First-principles data

Al(N(CH3)2)2Cp adsorbed on Al-terminated D023-ZrAl3(110) by detailed balance with unit sticking on RPBE//rev-vdW-DF2 (remark: the same calculation in rev-vdW-DF2 missed its lab check on binding energies) → log10 of the desorption rate constant in s⁻¹ (200 °C) 10.2, log10 of the desorption rate constant in s⁻¹ (300 °C) 12.0, log10 of the desorption rate constant in s⁻¹ (400 °C) 13.3
cyclopentadiene (C5H6) on the mixed Al/Ru termination of RuAl(110) by detailed balance with unit sticking on rev-vdW-DF2 (remark: this method missed its lab check on binding energies) → log10 of the desorption rate constant in s⁻¹ (200 °C) -3.7, log10 of the desorption rate constant in s⁻¹ (300 °C) 0.1, log10 of the desorption rate constant in s⁻¹ (400 °C) 2.7